First-principles data

Q: What does G0W0@ωB97X-D3(BJ)//ωB97X-D3(BJ) give for gaseous Co(SiCl3)(CO) (name: carbonyl(trichlorosilyl)cobalt) (remark: not checked against measurements)?
A: The binding energy of the occupied level numbered 7 from the HOMO, degenerate sets counted once is 11.5 eV, the binding energy of the occupied level numbered 8 from the HOMO, degenerate sets counted once is 11.5 eV, the binding energy of the occupied level numbered 9 from the HOMO, degenerate sets counted once is 11.9 eV, the binding energy of the occupied level numbered 10 from the HOMO, degenerate sets counted once is 12.0 eV, the binding energy of the occupied level numbered 11 from the HOMO, degenerate sets counted once is 12.9 eV and the binding energy of the occupied level numbered 12 from the HOMO, degenerate sets counted once is 13.0 eV.

Task: estimate the HISS result for a $\mathrm{V_{As}}$-$\mathrm{Zn_{Ga}}$ pair in gallium monoarsenide (μ$_{tot}$(q = -1) = 1 μB, μ$_{tot}$(q = -2) = 0 μB) (remark: one charge is never the lowest (negative U); this method missed its lab check).
Answer: trap level E$_t$ − E$_v$ (-2/-1) 1.33 eV and trap depth E$_c$ − E$_t$ (-2/-1) 0.38 eV